Computed values

* Ca₃NbO₅ (space group P2₁/c): HSE06 E_f -2.9 eV per atom
* Ti₂Nb₃Te₄ (space group C2/m), double counting: fixed, bands: pbesol, kelvin: 600: PBEsol+DMFT at 600 K with a fixed double counting, paramagnetic DMFT-calculated electronic gap of the paramagnet 0.0 eV, DMFT mass renormalization 1.20, Sommerfeld coefficient γ per formula unit from DMFT 13.0 mJ/(mol K²), largest screened local moment along one axis from paramagnetic DMFT 0.18 Bohr magnetons, max. local √⟨m_z²⟩ (DMFT) 1.75 Bohr magnetons
* Sc3Se3S (space group I4132): r²SCAN+rVV10 mean atomic volume 22 Å³ per atom
* orthorhombic FeGaO₃(010) surface: r²SCAN+U ionization potential 6.8 eV
* YNbPd₂Se₅ (space group P3): r²SCAN+rVV10 magnetization M 0.0 μB/atom
* Cu₂OCl₂ (space group Fddd): a test of r²SCAN+U's magnetic order (no splitting calculated) (remark: not an altermagnet) mean altermagnetic spin-splitting energy calculated with the HSE06 hybrid functional 0.000 eV
* Na2BeSiO4 (space group I-4): r²SCAN calculated density 2.91 g/cc, decomposition energy (negative if stable) 10 meV atom⁻¹, cohesion energy 5.42 eV per atom
* ZrV₆O₈ (space group I4̄2m): r²SCAN+U magnetization M 0.0 μB/atom
* InTi₃N₅ (space group P6₃/mmc): r²SCAN magnetization M 0.0 μB/atom
* Mg₂BiI(001) surface (space group I4̄2d): r²SCAN+rVV10 surface energy per unit area 0.4 J/m2
* Ru₂P₂Se (space group Cmc2₁): r²SCAN+rVV10 magnetization M 0.0 μB/atom
* Ba3RuO5 (space group P4/mmm): r²SCAN mean atomic volume 17 Å³ per atom
* Cs₃PrN₂ (space group C2/m): r²SCAN E_f -0.4 eV per atom
* Li₄AsH (space group Cmc2₁): r²SCAN+rVV10 calculated density 2.26 g/cc, decomposition energy (negative if stable) 17 meV atom⁻¹, cohesion energy 2.67 eV per atom
* BiFe₂SbO₆ (space group Cmc2₁): r²SCAN E_f -1.5 eV per atom
* Ni₃CuAl₄(104) surface (space group P4/mmm), treated as non-magnetic: r²SCAN vacuum work function 4.8 eV
* CuMnOSe (space group P1): r²SCAN+rVV10 calculated density 5.59 g/cc, decomposition energy (negative if stable) 77 meV atom⁻¹, cohesion energy 4.34 eV per atom, total DOS at the Fermi energy 0.29 per eV per atom
* BaSn2AsN (space group Pc): r²SCAN calculated lowest direct bandgap 1.35 eV
* ZnMo2O5 (space group P3m1): r²SCAN mean atomic volume 11 Å³ per atom
* Sc2Pt3Si2 (space group Pbam): revTPSS magnetization M 0.0 μB/atom
* Ba₂CuTaTe₅ (space group C2/m): r²SCAN calculated energy band gap 0.0 eV
* SrCe₂Se₄ (space group I4̄2d): r²SCAN mean atomic volume 27 Å³ per atom
* LaY₂RhAl₃Si₂ (space group Amm2): r²SCAN mean atomic volume 20 Å³ per atom
* CaCr₂Te₄ (space group Fd3̄m): r²SCAN+rVV10 mean atomic volume 30 Å³ per atom
* CuZn3Ti4N8 (space group P1), double counting: following, bands: pbesol, kelvin: 600: PBEsol+DMFT at 600 K, paramagnetic DMFT-calculated electronic gap of the paramagnet 0.0 eV, DMFT mass renormalization 1.00, Sommerfeld coefficient γ per formula unit from DMFT 10.3 mJ/(mol K²), largest screened local moment along one axis from paramagnetic DMFT 0.03 Bohr magnetons, max. local √⟨m_z²⟩ (DMFT) 0.41 Bohr magnetons
* Ta₇C (space group C2/m): r²SCAN E_f -0.2 eV per atom
* Ti₅C₂S (space group P6₃mc): r²SCAN calculated density 4.55 g/cc, cohesion energy 6.14 eV per atom, total DOS at the Fermi energy 0.527 per eV per atom
* Ba₃O₂(O₂) (space group I4/mmm): r²SCAN E_f -2.5 eV per atom
* rutile RuO₂: r²SCAN rigidity modulus 109 GPa, E-modulus 288 GPa
* Na₂SiH₆ (space group P3̄m1): r²SCAN magnetization M 0.0 μB/atom
* Zr2GeO2 (space group Pmma): r²SCAN E_f -2.5 eV per atom
* MgZnScAlS₅ (space group Pm): HSE06 calculated lowest direct bandgap 2.63 eV